DFT-PBEsol predicts that Sc replacing Ru at the 1/3⟨11-20⟩(0001) edge dislocation in Ru (P6$_3$/mmc) (slip vector 1/3⟨11-20⟩, slip plane (0001), line sense along ⟨1-100⟩, linear defect density 1 per 9.3 Å) has a Sc nearest-neighbour distance in bulk of 2.69 angstrom and a Löwdin charge of Sc in the bulk of 0.22 e. DFT-r2SCAN predicts that Sc substituting for Si at the (110) antiphase boundary in SiC (F$\bar{4}$3m) (after a lateral shift from the ideal structure, charge state -1) has a d$_{NN}$(Sc), site closest to fault plane of 2.092 angstrom and a shortest interatomic distance to Sc at a site far from the fault of 2.102 angstrom.